Calculated properties

Formula  System  Method  Remark  Calculated mean Ge p-like gap-state energy above the VB edge [eV]  Calculated lower bound of the Ge p defect band in the gap, referenced to the VB edge [eV]  Calculated top of the Ge p level in the gap, above the valence band edge [eV]  Electron filling of the germanium p level in the bandgap [%]  Ge-atom weight of the Ge p gap level [%]
Ge-substituted 2H-MoSe2 (P63/mmc, 2.08% of Se replaced, N_Ge = 6.7×10²⁰ cm⁻³)  bulk layered crystal, periodic array of neutral dopants, at the undoped r2SCAN+rVV10 lattice, no spin-orbit coupling  r2SCAN on r2SCAN+rVV10 geometries  not checked against measurements; the valence band edge is ill-defined  0.44  0.38  0.56  0.0  27